## beta-SeO2 (space group Pmc21), (010) surface, ending in O over SeO
r2SCAN+rVV10 results
surface relaxation Δz of the outer O atoms (relative to the slab center, outward positive): 0.12 Å

## MnP-type palladium monosilicide (100) (space group #62), Si termination above 2 Pd
r2SCAN meta-GGA results
surface relaxation Δz of the outer Si atoms (relative to the slab center, outward positive): -0.08 Å

## F$_4$MnSn (1$\bar{1}$0) (space group #2), half a plane of Sn$_2$F$_2$ termination above F
r2SCAN+U results
surface relaxation Δz of the outer Sn atoms (relative to the slab center, outward positive): -0.08 Å
surface relaxation Δz of the outer F atoms (relative to the slab center, outward positive): 0.01 Å

## PRhS (100) (space group #29), PS termination above Rh
r2SCAN meta-GGA results
surface relaxation Δz of the outer S atoms (relative to the slab center, outward positive): 0.01 Å
surface relaxation Δz of the outer P atoms (relative to the slab center, outward positive): -0.10 Å

## Cu$_3$Sn (130) (space group #63), half a plane of Sn termination above 2 Cu, Cu, Cu and 2 Cu
r2SCAN meta-GGA results
surface relaxation Δz of the outer Sn atoms (relative to the slab center, outward positive): -0.06 Å

## O$_6$TiVY$_2$ (001) (space group #14), half a plane of Y$_2$O$_2$ termination above 2 O, TiV, 2 O, Y$_2$O$_2$ and 2 O
r2SCAN+U results
surface relaxation Δz of the outer O atoms (relative to the slab center, outward positive): -0.03 Å
surface relaxation Δz of the outer Y atoms (relative to the slab center, outward positive): -0.40 Å

## GaInO$_7$Zn$_4$ (11$\bar{2}$0) (space group #194), GaInO7Zn4 termination above GaInO7Zn4
r2SCAN meta-GGA results
surface relaxation Δz of the outer Ga atoms (relative to the slab center, outward positive): -0.09 Å
surface relaxation Δz of the outer In atoms (relative to the slab center, outward positive): -0.12 Å

## Ti3ZnC (space group Pm-3m), (111) surface, ending in half a plane of C over Ti3Zn
r2SCAN meta-GGA results
surface relaxation Δz of the outer C atoms (relative to the slab center, outward positive): -0.20 Å

## O$_5$Sn$_2$Zn (110) (space group #63), 2 O termination above O
r2SCAN meta-GGA results
surface relaxation Δz of the outer O atoms (relative to the slab center, outward positive): -0.03 Å

## Al$_2$NTi$_6$ (0001) (space group #164), Ti$_3$Al termination above N
r2SCAN meta-GGA results
surface relaxation Δz of the outer Al atoms (relative to the slab center, outward positive): 0.09 Å
surface relaxation Δz of the outer Ti atoms (relative to the slab center, outward positive): -0.04 Å

## calcium tantalum oxynitride (110) (space group #26), O termination above Ta, O and Ca$_2$ON
r2SCAN meta-GGA results
surface relaxation Δz of the outer O atoms (relative to the slab center, outward positive): -0.12 Å

## Zn3Te2Se (space group Cc), (010) surface, ending in Zn2TeSe over Zn
r2SCAN+rVV10 results
surface relaxation Δz of the outer Te atoms (relative to the slab center, outward positive): 0.25 Å
surface relaxation Δz of the outer Zn atoms (relative to the slab center, outward positive): -0.52 Å
surface relaxation Δz of the outer Se atoms (relative to the slab center, outward positive): 0.11 Å